Relaxed structures from a DFT study of these cases:
- MoOCl4 adsorbed on Si(100)-(2×1), with one OH and one H on each dimer, and every OH on the same side of the row
- the reaction O-H* + MoOCl4 → O-MoOCl3* + HCl on Si(100)-(2×1), with one OH and one H on each dimer, and every OH on the same side of the row

They can include metastable forms and reference structures, such as a clean host or a free molecule. Learned potentials proposed many of the starting structures, and made any amorphous part.

A slab (Cl4H24MoO5Si56), relaxed in r2SCAN+rVV10 with the first 32 atoms held:
90
Lattice="10.8715 0 0 0 10.8715 0 0 0 30" pbc="T T F"
H 0.806 0.806 6.006
H 6.239 0.804 6
H 1.912 1.912 6.006
H 7.35 1.914 6
H 3.524 3.524 6.006
H 8.957 3.522 6
H 4.63 4.63 6.006
H 10.068 4.632 6
H 0.804 6.239 6
H 6.242 6.242 6.006
H 7.348 7.348 6.006
H 1.914 7.35 6
H 3.522 8.957 6
H 8.959 8.959 6.006
H 4.632 10.068 6
H 10.066 10.066 6.006
Si 0 0 6.928
Si 5.436 0 6.928
Si 2.718 2.718 6.928
Si 8.154 2.718 6.928
Si 0 5.436 6.928
Si 5.436 5.436 6.928
Si 2.718 8.154 6.928
Si 8.154 8.154 6.928
Si 4.077 1.359 8.287
Si 9.513 1.359 8.287
Si 1.359 4.077 8.287
Si 6.795 4.077 8.287
Si 4.077 6.795 8.287
Si 9.513 6.795 8.287
Si 1.359 9.513 8.287
Si 6.795 9.513 8.287
Si 8.129 0.022 9.643
Si 5.446 2.698 9.645
Si 10.86 2.738 9.642
Si 8.184 5.416 9.631
Si 2.694 5.456 9.649
Si 0.024 8.121 9.644
Si 5.41 8.177 9.64
Si 2.734 10.864 9.655
Si 4.071 4.08 10.937
Si 6.81 6.802 10.901
Si 9.516 9.508 10.911
Si 1.372 1.391 10.956
Si 6.779 1.355 11.071
Si 9.526 4.081 11.059
Si 1.349 6.776 11.093
Si 4.06 9.5 11.077
Si 5.49 5.413 12.21
Si 8.151 8.158 12.24
Si 0.031 10.839 12.221
Si 2.71 2.773 12.323
Si 8.175 2.714 12.426
Si 10.849 5.432 12.508
Si 2.705 8.133 12.485
Si 5.409 10.865 12.468
Si 9.546 1.233 13.641
Si 3.992 1.413 13.741
Si 6.792 4.138 13.697
Si 4.216 6.722 13.661
Si 9.423 6.881 13.74
Si 6.843 9.45 13.714
Si 1.285 9.562 13.748
Si 1.274 3.936 13.836
Si 5.107 3.091 14.942
Si 5.939 7.652 14.914
Si 10.314 8.701 14.936
Si 8.604 10.393 14.917
Si 2.203 0.477 14.969
Si 0.386 2.078 14.967
Si 7.656 5.935 14.966
O 2.085 4.711 15.107
Si 3.72 5.001 15.177
H 5.564 2.676 16.299
H 8.043 5.537 16.347
H 2.571 0.107 16.367
O 5.284 8.088 16.413
H 10.603 8.401 16.36
O 8.105 10.852 16.426
O 10.637 2.374 16.482
H 1.468 5.846 16.489
O 4.118 5.489 16.697
H 8.662 0.612 16.894
H 5.927 8.512 17.002
H 0.354 2.715 17.162
Cl 1.459 6.695 17.478
Mo 4.235 6.695 18.101
Cl 6.433 6.593 18.717
Cl 3.66 8.716 18.954
Cl 3.501 5.37 19.809

A slab (Cl4H24MoO5Si56), relaxed in r2SCAN+rVV10 with the first 32 atoms held:
90
Lattice="10.8715 0 0 0 10.8715 0 0 0 30" pbc="T T F"
H 0.806 0.806 6.006
H 6.239 0.804 6
H 1.912 1.912 6.006
H 7.35 1.914 6
H 3.524 3.524 6.006
H 8.957 3.522 6
H 4.63 4.63 6.006
H 10.068 4.632 6
H 0.804 6.239 6
H 6.242 6.242 6.006
H 7.348 7.348 6.006
H 1.914 7.35 6
H 3.522 8.957 6
H 8.959 8.959 6.006
H 4.632 10.068 6
H 10.066 10.066 6.006
Si 0 0 6.928
Si 5.436 0 6.928
Si 2.718 2.718 6.928
Si 8.154 2.718 6.928
Si 0 5.436 6.928
Si 5.436 5.436 6.928
Si 2.718 8.154 6.928
Si 8.154 8.154 6.928
Si 4.077 1.359 8.287
Si 9.513 1.359 8.287
Si 1.359 4.077 8.287
Si 6.795 4.077 8.287
Si 4.077 6.795 8.287
Si 9.513 6.795 8.287
Si 1.359 9.513 8.287
Si 6.795 9.513 8.287
Si 8.133 0.02 9.646
Si 5.449 2.7 9.649
Si 10.852 2.744 9.644
Si 8.176 5.423 9.648
Si 0.022 8.125 9.65
Si 5.411 8.175 9.646
Si 2.743 10.848 9.643
Si 2.693 5.459 9.653
Si 1.366 1.363 10.912
Si 4.066 4.078 10.938
Si 6.795 6.805 10.928
Si 9.508 9.503 10.923
Si 6.79 1.356 11.071
Si 9.536 4.102 11.074
Si 1.359 6.791 11.095
Si 4.065 9.498 11.08
Si 5.441 5.438 12.246
Si 0.033 10.845 12.216
Si 2.699 2.719 12.267
Si 8.149 8.159 12.267
Si 8.173 2.729 12.439
Si 0.012 5.444 12.53
Si 2.714 8.142 12.512
Si 5.432 10.85 12.471
Si 9.606 1.292 13.635
Si 3.998 1.392 13.705
Si 6.769 4.151 13.695
Si 1.419 3.992 13.803
Si 4.158 6.717 13.753
Si 9.443 6.887 13.764
Si 6.843 9.444 13.752
Si 1.281 9.577 13.756
Si 5.012 3.15 14.877
Si 3.32 4.84 14.931
Si 8.627 10.449 14.925
Si 2.219 0.498 14.965
Si 0.461 2.159 14.985
Si 7.661 5.928 14.963
Si 5.952 7.624 15.013
Si 10.315 8.73 14.964
H 5.348 2.828 16.299
H 2.607 0.139 16.359
O 8.193 0.117 16.421
H 7.999 5.522 16.355
H 10.596 8.485 16.4
O 10.657 2.368 16.476
Cl 0.204 5.686 16.488
O 3.124 5.067 16.602
O 5.622 7.953 16.584
H 8.797 0.75 16.828
H 4.698 8.057 16.861
Cl 2.455 8.019 17.003
H 3.904 4.816 17.115
H 0.271 2.854 17.163
Mo 1.721 6.11 18.208
Cl 1.405 3.886 18.888
Cl 3.749 6.097 19.32
O 0.748 6.889 19.291

A slab (Cl4H24MoO5Si56), relaxed in r2SCAN+rVV10 with the first 32 atoms held:
90
Lattice="10.8715 0 0 0 10.8715 0 0 0 30" pbc="T T F"
H 0.806 0.806 6.006
H 6.239 0.804 6
H 1.912 1.912 6.006
H 7.35 1.914 6
H 3.524 3.524 6.006
H 8.957 3.522 6
H 4.63 4.63 6.006
H 10.068 4.632 6
H 0.804 6.239 6
H 6.242 6.242 6.006
H 7.348 7.348 6.006
H 1.914 7.35 6
H 3.522 8.957 6
H 8.959 8.959 6.006
H 4.632 10.068 6
H 10.066 10.066 6.006
Si 0 0 6.928
Si 5.436 0 6.928
Si 2.718 2.718 6.928
Si 8.154 2.718 6.928
Si 0 5.436 6.928
Si 5.436 5.436 6.928
Si 2.718 8.154 6.928
Si 8.154 8.154 6.928
Si 4.077 1.359 8.287
Si 9.513 1.359 8.287
Si 1.359 4.077 8.287
Si 6.795 4.077 8.287
Si 4.077 6.795 8.287
Si 9.513 6.795 8.287
Si 1.359 9.513 8.287
Si 6.795 9.513 8.287
Si 8.125 0.027 9.639
Si 5.442 2.704 9.644
Si 10.859 2.74 9.645
Si 8.173 5.422 9.649
Si 2.695 5.457 9.649
Si 0.029 8.117 9.633
Si 5.416 8.169 9.646
Si 2.745 10.858 9.646
Si 1.384 1.38 10.935
Si 4.061 4.075 10.945
Si 6.787 6.792 10.945
Si 9.512 9.496 10.883
Si 6.776 1.369 11.068
Si 9.528 4.09 11.069
Si 1.358 6.785 11.088
Si 4.077 9.506 11.072
Si 8.165 8.164 12.233
Si 0.031 10.829 12.171
Si 2.717 2.742 12.317
Si 5.435 5.406 12.272
Si 8.159 2.73 12.431
Si 0.001 5.438 12.506
Si 2.717 8.149 12.474
Si 5.428 10.867 12.466
Si 9.587 1.249 13.578
Si 6.777 4.155 13.741
Si 4.179 6.754 13.735
Si 9.433 6.879 13.729
Si 6.885 9.469 13.709
Si 1.283 9.579 13.71
Si 3.987 1.385 13.753
Si 1.375 3.992 13.834
Si 0.382 2.137 14.95
Si 10.355 8.678 14.93
Si 8.669 10.425 14.923
Si 2.17 0.482 14.976
Si 5.256 2.902 15.022
Si 3.077 5.121 15.03
Si 7.656 5.974 14.981
Si 5.956 7.726 14.967
O 4.158 4.015 15.747
H 5.945 2.227 16.144
H 2.541 0.032 16.345
O 10.369 2.372 16.337
H 8.104 5.584 16.345
H 10.744 8.313 16.327
O 8.281 0.128 16.418
O 5.485 8.396 16.393
O 2.612 5.739 16.553
H 8.827 0.877 16.698
H 2.786 6.678 16.702
H 0.024 2.695 17.086
H 5.434 7.761 17.13
Cl 2.084 2.69 17.753
Mo 3.718 4.374 17.978
Cl 5.583 5.83 17.966
Cl 5.115 2.773 18.711
Cl 2.691 5.404 19.647

A slab (Cl4H24MoO5Si56), relaxed in r2SCAN+rVV10 with the first 32 atoms held:
90
Lattice="10.8715 0 0 0 10.8715 0 0 0 30" pbc="T T F"
H 0.806 0.806 6.006
H 6.239 0.804 6
H 1.912 1.912 6.006
H 7.35 1.914 6
H 3.524 3.524 6.006
H 8.957 3.522 6
H 4.63 4.63 6.006
H 10.068 4.632 6
H 0.804 6.239 6
H 6.242 6.242 6.006
H 7.348 7.348 6.006
H 1.914 7.35 6
H 3.522 8.957 6
H 8.959 8.959 6.006
H 4.632 10.068 6
H 10.066 10.066 6.006
Si 0 0 6.928
Si 5.436 0 6.928
Si 2.718 2.718 6.928
Si 8.154 2.718 6.928
Si 0 5.436 6.928
Si 5.436 5.436 6.928
Si 2.718 8.154 6.928
Si 8.154 8.154 6.928
Si 4.077 1.359 8.287
Si 9.513 1.359 8.287
Si 1.359 4.077 8.287
Si 6.795 4.077 8.287
Si 4.077 6.795 8.287
Si 9.513 6.795 8.287
Si 1.359 9.513 8.287
Si 6.795 9.513 8.287
Si 5.46 2.697 9.647
Si 10.847 2.74 9.644
Si 8.174 5.414 9.647
Si 2.697 5.459 9.65
Si 0.021 8.137 9.649
Si 5.414 8.176 9.646
Si 2.738 10.849 9.646
Si 8.132 0.023 9.651
Si 1.348 1.354 10.919
Si 4.081 4.079 10.924
Si 6.796 6.8 10.923
Si 9.512 9.517 10.933
Si 6.798 1.36 11.086
Si 9.51 4.071 11.078
Si 1.361 6.799 11.08
Si 4.081 9.512 11.077
Si 2.72 2.704 12.228
Si 5.445 5.436 12.25
Si -0.001 0 12.263
Si 8.16 8.147 12.253
Si 8.163 2.71 12.502
Si 10.87 5.431 12.477
Si 2.727 8.156 12.49
Si 5.447 10.86 12.49
Si 3.992 1.405 13.715
Si 1.431 3.997 13.698
Si 6.744 4.157 13.737
Si 4.159 6.73 13.733
Si 9.444 6.849 13.732
Si 6.882 9.441 13.741
Si 1.299 9.584 13.735
Si 9.588 1.285 13.766
Si 4.905 3.233 14.867
Si 2.22 0.495 14.976
Si 0.52 2.22 14.99
Si 3.193 4.936 14.962
Si 7.663 5.938 14.983
Si 5.946 7.647 14.992
Si 10.399 8.62 14.95
Si 8.702 10.324 15.012
H 5.314 2.775 16.222
H 10.776 8.241 16.342
H 2.605 0.092 16.357
H 8.061 5.556 16.367
O 0.008 2.671 16.488
O 2.629 5.318 16.458
O 5.402 8.051 16.494
O 8.383 10.558 16.602
H 8.045 0.537 16.924
H 5.958 8.607 17.049
H 0.647 3.103 17.066
H 3.281 5.355 17.175
Cl 5.354 0.363 17.682
Cl 7.638 2.635 17.715
Cl 3.114 2.583 18.222
Cl 5.392 4.872 18.208
Mo 5.424 2.545 18.475
O 5.616 2.36 20.101

A slab (Cl4H24MoO5Si56), relaxed in r2SCAN+rVV10 with the first 32 atoms held:
90
Lattice="10.8715 0 0 0 10.8715 0 0 0 30" pbc="T T F"
H 0.806 0.806 6.006
H 6.239 0.804 6
H 1.912 1.912 6.006
H 7.35 1.914 6
H 3.524 3.524 6.006
H 8.957 3.522 6
H 4.63 4.63 6.006
H 10.068 4.632 6
H 0.804 6.239 6
H 6.242 6.242 6.006
H 7.348 7.348 6.006
H 1.914 7.35 6
H 3.522 8.957 6
H 8.959 8.959 6.006
H 4.632 10.068 6
H 10.066 10.066 6.006
Si 0 0 6.928
Si 5.436 0 6.928
Si 2.718 2.718 6.928
Si 8.154 2.718 6.928
Si 0 5.436 6.928
Si 5.436 5.436 6.928
Si 2.718 8.154 6.928
Si 8.154 8.154 6.928
Si 4.077 1.359 8.287
Si 9.513 1.359 8.287
Si 1.359 4.077 8.287
Si 6.795 4.077 8.287
Si 4.077 6.795 8.287
Si 9.513 6.795 8.287
Si 1.359 9.513 8.287
Si 6.795 9.513 8.287
Si 8.128 0.025 9.649
Si 10.847 2.74 9.646
Si 8.164 5.419 9.647
Si 2.704 5.456 9.64
Si 0.014 8.141 9.628
Si 5.414 8.176 9.649
Si 2.748 10.838 9.639
Si 5.462 2.7 9.651
Si 1.369 1.348 10.902
Si 4.092 4.094 10.937
Si 6.801 6.815 10.942
Si 9.526 9.525 10.921
Si 1.341 6.792 11.041
Si 6.786 1.351 11.097
Si 9.49 4.074 11.076
Si 4.078 9.503 11.093
Si 0.013 0.011 12.245
Si 2.761 2.671 12.209
Si 8.205 8.144 12.247
Si 5.449 5.464 12.289
Si 0.008 5.427 12.438
Si 8.138 2.72 12.495
Si 2.656 8.163 12.454
Si 5.434 10.852 12.509
Si 1.387 3.916 13.614
Si 9.592 1.299 13.724
Si 3.909 6.587 13.682
Si 9.515 6.867 13.729
Si 6.972 9.487 13.715
Si 1.282 9.603 13.749
Si 4.01 1.415 13.757
Si 6.707 4.149 13.769
Si 0.483 2.227 14.948
Si 3.065 4.794 14.946
Si 2.201 0.52 14.972
Si 4.904 3.215 14.983
Si 7.806 5.852 14.976
O 4.738 7.441 14.961
Si 10.391 8.666 14.988
Si 8.713 10.424 15.002
Si 6.407 7.769 15.187
H 4.126 7.744 15.848
H 8.227 5.445 16.346
H 2.561 0.158 16.369
O 8.265 0.184 16.433
O 0.039 2.778 16.435
H 5.267 2.862 16.384
O 2.439 5.145 16.434
H 10.785 8.264 16.369
O 6.375 8.207 16.768
H 0.623 3.422 16.851
H 2.769 5.905 16.938
Cl 3.37 8.166 17.243
H 8.166 10.557 17.269
Cl 4.904 0.224 18.199
Mo 5.633 8.956 18.286
Cl 7.746 9.545 19.082
Cl 4.923 8.068 20.216

A slab (Cl4H24MoO5Si56), relaxed in r2SCAN+rVV10 with the first 32 atoms held:
90
Lattice="10.8715 0 0 0 10.8715 0 0 0 30" pbc="T T F"
H 0.806 0.806 6.006
H 6.239 0.804 6
H 1.912 1.912 6.006
H 7.35 1.914 6
H 3.524 3.524 6.006
H 8.957 3.522 6
H 4.63 4.63 6.006
H 10.068 4.632 6
H 0.804 6.239 6
H 6.242 6.242 6.006
H 7.348 7.348 6.006
H 1.914 7.35 6
H 3.522 8.957 6
H 8.959 8.959 6.006
H 4.632 10.068 6
H 10.066 10.066 6.006
Si 0 0 6.928
Si 5.436 0 6.928
Si 2.718 2.718 6.928
Si 8.154 2.718 6.928
Si 0 5.436 6.928
Si 5.436 5.436 6.928
Si 2.718 8.154 6.928
Si 8.154 8.154 6.928
Si 4.077 1.359 8.287
Si 9.513 1.359 8.287
Si 1.359 4.077 8.287
Si 6.795 4.077 8.287
Si 4.077 6.795 8.287
Si 9.513 6.795 8.287
Si 1.359 9.513 8.287
Si 6.795 9.513 8.287
Si 8.131 0.027 9.649
Si 5.463 2.698 9.642
Si 10.847 2.74 9.65
Si 8.171 5.411 9.647
Si 2.696 5.46 9.649
Si 0.025 8.137 9.644
Si 5.412 8.175 9.648
Si 2.736 10.846 9.645
Si 1.35 1.349 10.923
Si 4.085 4.078 10.917
Si 6.786 6.787 10.926
Si 9.524 9.525 10.921
Si 6.801 1.371 11.085
Si 9.505 4.073 11.085
Si 1.36 6.802 11.079
Si 4.073 9.509 11.081
Si 2.741 2.692 12.216
Si 8.181 8.136 12.215
Si 10.868 0.005 12.273
Si 5.432 5.426 12.264
Si 5.437 0.004 12.472
Si 8.155 2.721 12.517
Si 10.87 5.436 12.475
Si 2.716 8.153 12.5
Si 4.014 1.427 13.732
Si 1.443 3.985 13.66
Si 9.448 6.867 13.729
Si 6.898 9.444 13.664
Si 9.581 1.291 13.781
Si 6.72 4.157 13.765
Si 4.125 6.702 13.751
Si 1.29 9.586 13.75
Si 5.952 7.673 14.895
Si 2.222 0.51 14.963
Si 0.524 2.246 14.975
Si 4.925 3.214 14.974
Si 3.175 4.893 14.977
Si 7.665 5.953 14.98
Si 10.374 8.643 14.969
Si 8.653 10.346 14.994
H 8.117 5.575 16.344
H 2.617 0.133 16.353
H 5.29 2.797 16.358
O 2.468 5.183 16.44
O 5.448 8.321 16.377
H 10.753 8.252 16.358
H 5.379 9.285 16.396
O 0.101 2.77 16.477
O 8.167 10.814 16.493
H 0.659 3.456 16.863
H 2.923 5.741 17.09
H 8.056 10.13 17.17
Cl 5.564 5.621 17.733
Cl 7.831 7.948 18.224
Cl 3.208 7.713 18.429
Mo 5.531 7.749 18.698
Cl 5.405 10.07 18.766
O 5.647 7.369 20.298

A slab (Cl4H24MoO5Si56, net moment 1 μB), relaxed in r2SCAN+rVV10 with the first 32 atoms held:
90
Lattice="10.8715 0 0 0 10.8715 0 0 0 30" pbc="T T F"
H 0.806 0.806 6.006
H 6.239 0.804 6
H 1.912 1.912 6.006
H 7.35 1.914 6
H 3.524 3.524 6.006
H 8.957 3.522 6
H 4.63 4.63 6.006
H 10.068 4.632 6
H 0.804 6.239 6
H 6.242 6.242 6.006
H 7.348 7.348 6.006
H 1.914 7.35 6
H 3.522 8.957 6
H 8.959 8.959 6.006
H 4.632 10.068 6
H 10.066 10.066 6.006
Si 0 0 6.928
Si 5.436 0 6.928
Si 2.718 2.718 6.928
Si 8.154 2.718 6.928
Si 0 5.436 6.928
Si 5.436 5.436 6.928
Si 2.718 8.154 6.928
Si 8.154 8.154 6.928
Si 4.077 1.359 8.287
Si 9.513 1.359 8.287
Si 1.359 4.077 8.287
Si 6.795 4.077 8.287
Si 4.077 6.795 8.287
Si 9.513 6.795 8.287
Si 1.359 9.513 8.287
Si 6.795 9.513 8.287
Si 10.853 2.743 9.648
Si 8.175 5.424 9.649
Si 5.41 8.174 9.649
Si 2.743 10.847 9.644
Si 8.134 0.019 9.65
Si 5.449 2.701 9.65
Si 2.694 5.459 9.657
Si 0.022 8.126 9.652
Si 1.366 1.36 10.914
Si 4.066 4.077 10.94
Si 6.794 6.805 10.93
Si 9.509 9.503 10.926
Si 6.79 1.357 11.071
Si 9.54 4.106 11.073
Si 1.36 6.792 11.097
Si 4.061 9.494 11.082
Si 0.035 10.842 12.225
Si 2.697 2.718 12.267
Si 5.439 5.44 12.252
Si 8.152 8.155 12.269
Si 8.176 2.733 12.445
Si 0.014 5.447 12.542
Si 2.71 8.141 12.532
Si 5.428 10.849 12.477
Si 9.607 1.295 13.634
Si 3.996 1.393 13.706
Si 6.772 4.155 13.699
Si 6.845 9.445 13.744
Si 1.422 3.991 13.804
Si 4.155 6.713 13.763
Si 9.447 6.894 13.774
Si 1.277 9.578 13.777
Si 5.026 3.14 14.887
Si 8.629 10.448 14.938
Si 2.222 0.501 14.983
Si 0.464 2.157 15.008
Si 3.332 4.819 14.957
Si 7.669 5.928 14.977
Si 5.959 7.618 15.032
Si 10.309 8.732 14.992
H 5.373 2.799 16.299
Cl 0.21 5.637 16.317
O 8.167 0.133 16.415
H 2.622 0.15 16.373
H 8.004 5.517 16.367
H 10.579 8.475 16.426
O 10.658 2.36 16.49
O 3.111 5.021 16.611
O 5.63 7.962 16.592
Cl 2.498 7.991 16.804
H 8.779 0.734 16.858
H 4.7 8.047 16.87
H 0.231 2.894 17.174
H 3.878 4.821 17.165
Mo 1.654 6.159 18.13
Cl 1.27 3.955 18.872
O 0.639 7.023 19.103
Cl 3.66 6.169 19.299

A slab (H24O4Si56), relaxed in r2SCAN+rVV10 with the first 32 atoms held:
84
Lattice="10.8715 0 0 0 10.8715 0 0 0 30" pbc="T T F"
H 0.806 0.806 6.006
H 6.239 0.804 6
H 1.912 1.912 6.006
H 7.35 1.914 6
H 3.524 3.524 6.006
H 8.957 3.522 6
H 4.63 4.63 6.006
H 10.068 4.632 6
H 0.804 6.239 6
H 6.242 6.242 6.006
H 7.348 7.348 6.006
H 1.914 7.35 6
H 3.522 8.957 6
H 8.959 8.959 6.006
H 4.632 10.068 6
H 10.066 10.066 6.006
Si 0 0 6.928
Si 5.436 0 6.928
Si 2.718 2.718 6.928
Si 8.154 2.718 6.928
Si 0 5.436 6.928
Si 5.436 5.436 6.928
Si 2.718 8.154 6.928
Si 8.154 8.154 6.928
Si 4.077 1.359 8.287
Si 9.513 1.359 8.287
Si 1.359 4.077 8.287
Si 6.795 4.077 8.287
Si 4.077 6.795 8.287
Si 9.513 6.795 8.287
Si 1.359 9.513 8.287
Si 6.795 9.513 8.287
Si 8.131 0.023 9.644
Si 5.457 2.696 9.643
Si 10.849 2.741 9.644
Si 8.177 5.415 9.643
Si 2.695 5.458 9.644
Si 0.021 8.132 9.644
Si 5.414 8.177 9.644
Si 2.74 10.852 9.644
Si 1.359 1.361 10.923
Si 4.073 4.074 10.922
Si 6.795 6.796 10.921
Si 9.51 9.511 10.922
Si 6.795 1.359 11.079
Si 9.514 4.079 11.08
Si 1.358 6.794 11.079
Si 4.078 9.516 11.079
Si 2.724 2.709 12.248
Si 5.448 5.421 12.235
Si 8.161 8.144 12.246
Si 0.01 10.859 12.237
Si 8.158 2.716 12.474
Si 0.005 5.433 12.482
Si 2.722 8.152 12.472
Si 5.441 10.869 12.479
Si 9.584 1.278 13.712
Si 4.015 1.425 13.734
Si 1.43 3.999 13.734
Si 6.731 4.141 13.729
Si 4.15 6.713 13.706
Si 9.45 6.861 13.734
Si 6.865 9.434 13.728
Si 1.296 9.576 13.728
Si 2.22 0.498 14.939
Si 0.493 2.198 14.945
Si 4.936 3.223 14.944
Si 3.221 4.935 14.947
Si 7.653 5.936 14.94
Si 5.926 7.636 14.94
Si 10.372 8.66 14.943
Si 8.652 10.367 14.946
H 2.58 0.129 16.342
H 5.303 2.863 16.347
H 8.012 5.568 16.343
H 10.738 8.3 16.347
O 10.815 2.553 16.478
O 2.723 5.352 16.48
O 5.374 7.997 16.471
O 8.135 10.769 16.477
H 8.668 0.552 16.94
H 3.225 6.055 16.903
H 0.508 3.125 17.008
H 5.925 8.59 16.991

A slab (H24O4Si56), relaxed in r2SCAN+rVV10 with the first 32 atoms held:
84
Lattice="10.8715 0 0 0 10.8715 0 0 0 30" pbc="T T F"
H 0.806 0.806 6.006
H 6.239 0.804 6
H 1.912 1.912 6.006
H 7.35 1.914 6
H 3.524 3.524 6.006
H 8.957 3.522 6
H 4.63 4.63 6.006
H 10.068 4.632 6
H 0.804 6.239 6
H 6.242 6.242 6.006
H 7.348 7.348 6.006
H 1.914 7.35 6
H 3.522 8.957 6
H 8.959 8.959 6.006
H 4.632 10.068 6
H 10.066 10.066 6.006
Si 0 0 6.928
Si 5.436 0 6.928
Si 2.718 2.718 6.928
Si 8.154 2.718 6.928
Si 0 5.436 6.928
Si 5.436 5.436 6.928
Si 2.718 8.154 6.928
Si 8.154 8.154 6.928
Si 4.077 1.359 8.287
Si 9.513 1.359 8.287
Si 1.359 4.077 8.287
Si 6.795 4.077 8.287
Si 4.077 6.795 8.287
Si 9.513 6.795 8.287
Si 1.359 9.513 8.287
Si 6.795 9.513 8.287
Si 8.13 0.022 9.643
Si 5.455 2.693 9.644
Si 10.849 2.742 9.644
Si 8.176 5.42 9.645
Si 2.695 5.458 9.643
Si 0.019 8.13 9.643
Si 5.415 8.177 9.645
Si 2.745 10.851 9.643
Si 1.366 1.363 10.917
Si 4.072 4.073 10.922
Si 6.799 6.803 10.928
Si 9.505 9.507 10.921
Si 6.791 1.355 11.08
Si 9.513 4.081 11.078
Si 1.356 6.792 11.077
Si 4.083 9.516 11.083
Si 5.45 5.419 12.229
Si 0.02 10.852 12.218
Si 2.719 2.715 12.254
Si 8.152 8.159 12.265
Si 8.154 2.717 12.466
Si 0.002 5.434 12.483
Si 2.724 8.147 12.466
Si 5.445 10.866 12.494
Si 9.591 1.272 13.675
Si 4.012 1.427 13.735
Si 1.424 4.004 13.747
Si 6.732 4.14 13.727
Si 4.158 6.715 13.697
Si 9.445 6.862 13.736
Si 1.297 9.572 13.717
Si 6.868 9.447 13.775
Si 2.218 0.493 14.933
Si 0.484 2.181 14.93
Si 4.942 3.217 14.95
Si 3.245 4.93 14.943
Si 7.649 5.934 14.943
Si 10.375 8.661 14.939
Si 5.926 7.639 14.96
Si 8.676 10.395 14.965
H 2.567 0.125 16.34
H 8.011 5.557 16.344
H 10.771 8.289 16.334
H 5.305 2.863 16.354
O 8.27 0.024 16.49
O 10.762 2.484 16.463
O 2.915 5.334 16.534
O 5.474 8.093 16.49
H 2.241 6.009 16.655
H 8.819 0.731 16.847
H 5.01 7.427 17.005
H 0.507 2.872 17.091

A slab (Cl3H23MoO5Si56, net moment 2 μB), relaxed in r2SCAN+rVV10 with the first 32 atoms held:
88
Lattice="10.8715 0 0 0 10.8715 0 0 0 30" pbc="T T F"
H 0.806 0.806 6.006
H 6.239 0.804 6
H 1.912 1.912 6.006
H 7.35 1.914 6
H 3.524 3.524 6.006
H 8.957 3.522 6
H 4.63 4.63 6.006
H 10.068 4.632 6
H 0.804 6.239 6
H 6.242 6.242 6.006
H 7.348 7.348 6.006
H 1.914 7.35 6
H 3.522 8.957 6
H 8.959 8.959 6.006
H 4.632 10.068 6
H 10.066 10.066 6.006
Si 0 0 6.928
Si 5.436 0 6.928
Si 2.718 2.718 6.928
Si 8.154 2.718 6.928
Si 0 5.436 6.928
Si 5.436 5.436 6.928
Si 2.718 8.154 6.928
Si 8.154 8.154 6.928
Si 4.077 1.359 8.287
Si 9.513 1.359 8.287
Si 1.359 4.077 8.287
Si 6.795 4.077 8.287
Si 4.077 6.795 8.287
Si 9.513 6.795 8.287
Si 1.359 9.513 8.287
Si 6.795 9.513 8.287
Si 8.129 0.025 9.641
Si 5.452 2.698 9.648
Si 10.859 2.738 9.646
Si 8.169 5.419 9.642
Si 2.696 5.456 9.646
Si 0.022 8.128 9.64
Si 5.418 8.167 9.645
Si 2.739 10.861 9.642
Si 1.375 1.373 10.942
Si 4.069 4.075 10.936
Si 6.787 6.783 10.943
Si 9.509 9.509 10.909
Si 6.792 1.361 11.078
Si 9.512 4.081 11.06
Si 1.357 6.789 11.078
Si 4.08 9.518 11.059
Si 8.159 8.151 12.24
Si 0.015 10.852 12.219
Si 2.731 2.732 12.296
Si 5.435 5.403 12.273
Si 2.718 8.17 12.448
Si 8.17 2.719 12.457
Si 10.853 5.435 12.469
Si 5.442 10.857 12.467
Si 9.591 1.27 13.681
Si 4.019 1.39 13.741
Si 6.77 4.137 13.748
Si 4.164 6.777 13.698
Si 9.44 6.87 13.726
Si 6.874 9.44 13.728
Si 1.29 9.575 13.715
Si 1.359 3.994 13.758
Si 2.989 5.187 14.949
Si 10.375 8.657 14.939
Si 8.665 10.378 14.939
Si 2.218 0.472 14.952
Si 0.469 2.15 14.976
Si 5.206 2.948 15.047
Si 7.666 5.952 14.967
Si 5.939 7.665 14.973
O 4.082 4.078 15.614
H 2.574 0.055 16.338
H 5.805 2.335 16.259
H 8.087 5.588 16.349
H 10.748 8.29 16.337
O 2.492 5.764 16.429
O 10.716 2.411 16.49
O 5.353 8.083 16.46
O 8.172 10.816 16.46
H 8.725 0.592 16.911
H 5.952 8.498 17.087
H 0.487 2.611 17.185
Mo 3.42 4.798 17.766
Cl 2.698 2.651 18.08
Cl 5.633 5.095 18.144
Cl 2.568 5.717 19.65
